{"formula": "LaZn4Pd", "sg": "#216", "xc": "DFT-r2SCAN", "density of states within about 0.2 eV of the Fermi level [states/eV per atom]": 0.571, "Drude plasma energy (mean over directions) [eV]": 4.440, "resistivity times mean free path, ρλ (mean over directions) [10⁻¹⁶ Ω m²]": 12.39}
{"formula": "NbTaSi2C4", "sg": "#156", "case": "-2.4% uniaxial strain along [11-20], other dimensions held", "xc": "DFT-r2SCAN", "density of states within about 0.2 eV of the Fermi level [states/eV per atom]": 0.355, "energy relative to the unstrained cell [meV/atom]": 9.298, "uniaxial stress, positive in tension [GPa]": -10.19}
{"formula": "ScNi4In", "sg": "#216", "xc": "HISS", "density of states within about 0.2 eV of the Fermi level [states/eV per atom]": 0.483}
{"formula": "W5Mo4", "sg": "#139", "case": "at 2.5 GPa", "xc": "DFT-r2SCAN", "density of states within about 0.2 eV of the Fermi level [states/eV per atom]": 0.453}
{"formula": "SrYGa2", "sg": "#38", "case": "on the lattice of SrCaGa2", "xc": "MS2", "density of states within about 0.2 eV of the Fermi level [states/eV per atom]": 0.721, "mean Fermi velocity [10⁵ m/s]": 3.456}
{"formula": "SrZn", "sg": "#63", "case": "on the lattice of SrAl", "xc": "DFT-HSE06", "density of states within about 0.2 eV of the Fermi level [states/eV per atom]": 0.735, "mean Fermi velocity [10⁵ m/s]": 4.817}
{"formula": "Cu2AgZn", "sg": "#99", "xc": "AM05", "density of states within about 0.2 eV of the Fermi level [states/eV per atom]": 0.289, "mean Fermi velocity [10⁵ m/s]": 10.58}
{"formula": "CaAuAs", "sg": "#187", "case": "+3% uniaxial strain along [1-100]", "xc": "MN12-SX", "density of states within about 0.2 eV of the Fermi level [states/eV per atom]": 0.151, "mean Fermi velocity [10⁵ m/s]": 4.519}